Computed values

compound & case & method & remark & result \\
\hline
Si on Ga's site with added H near the interface of Si3N4 on the polar faces of GaN & 0.8 Å into the GaN from interface 1, the Ga face, (0001), of GaN against Si3N4 & r2SCAN & one site in one model; its depth differs with its charge; the same calculation in HSE06 missed its lab check & E(+2/0) − E$_{V}$, with E$_{V}$ of GaN 2.10 eV \\
interstitial H near the interface of SiO2 on the polar faces of GaN & 1.6 Å into the amorphous SiO2 from interface 1, the Ga face, (0001), of GaN against SiO2, bonded to 1 O at charge +1, bonded to 1 Ga at charge -1 & HISS & one site in one model; the same calculation in HSE06 missed its lab check & E(+1/-1) − E$_{V}$, with E$_{V}$ of GaN 2.90 eV \\
interstitial O near the interface of Al2SiO5 on GaN(0001) & 1.3 Å into the amorphous Al2SiO5 from interface 2, the N face, (000-1), of GaN against Al2SiO5, bonded to 2 Al + 1 Si at charge +2, bonded to 3 Al at charge -2 & HISS & one site in one model; a metastable level in HSE06; includes a wider rearrangement of the stack; its depth differs with its charge; the same calculation in HSE06 missed its lab check & E(-1/-2) − E$_{V}$, with E$_{V}$ of GaN 0.98 eV \\
N-on-O substitution close to the Al$_{2}$O$_{3}$/GaN(0001) heterointerface & 2.7 Å into the amorphous Al2O3 from interface 1, the Ga face, (0001), of GaN against Al2O3, at a site bonded to 3 Al & HISS & one site in one model; includes a wider rearrangement of the stack; not converged with the cell's size; the same calculation in HSE06 missed its lab check & E(+1/0) − E$_{V}$, with E$_{V}$ of GaN 0.48 eV \\